Simulation summary

With MACE-MPA-0+D3(BJ) (machine-learned potential), we obtain for a neutral Al vacancy (site 2 of 2) in ScAl5N6 (space group P31m) (36-atom cell, from the pure elements) a defect formation energy of 7.86 eV.
Calculations on a neutral C-on-Si antisite (site 11 of 11) in Ge4Si11C (space group Cm) (32-atom cell, from the pure elements) with mBEEF (remark: doubtful: it includes the strain energy of another functional's geometry) yield a defect formation energy of 1.42 eV.
Calculations on a neutral vacant Nb site (Vac_Nb) (site 2 of 2) in Nb4AuZnC2 (space group P-6m2) (32-atom simulation cell, with respect to the elemental phases) with hybrid DFT (HSE06) (remark: doubtful: it includes the strain energy of another functional's geometry) yield a defect formation energy of 4.12 eV.
Calculations on a neutral vacant Ga site (Vac_Ga) (site 1 of 3) in Sc2RhGa8 (space group P4/mmm) (33-atom simulation cell, with respect to the elemental phases) with PET-OMAD-S (machine-learned potential) yield a defect formation energy of 0.90 eV.